First-principles data

Compound  Space group  Theory  Remark  Lowest optical phonon frequency at Γ (imaginary shown as negative) [1/cm]
In$_{5}$N$_{2}$PAs$_{2}$  R3m  PET-OMAD-S (machine-learned potential)  -  30.94
NiPd$_{2}$CoFe$_{4}$  P4mm  DFT-PBEsol  -  77.54
AlGa$_{2}$PAs$_{2}$  Imm2  DFT-PBEsol  -  79.34
Mg2SeTe  P4/mmm  DFT-PBEsol  -  38.97
TiTe$_{5}$  Cmcm  rVV10  -  19.21
TiHf$_{4}$C$_{5}$  I4/m  DFT-PBEsol  -  166.5
PdZrSc$_{2}$  P4/mmm  SevenNet-0 (machine-learned potential)  doubtful: it relaxed to a cell whose proportions differ from the given one's by over 8%  78.21
La$_{5}$CS$_{4}$  I4/m  MACE-MPA-0 (machine-learned potential)  -  -64.56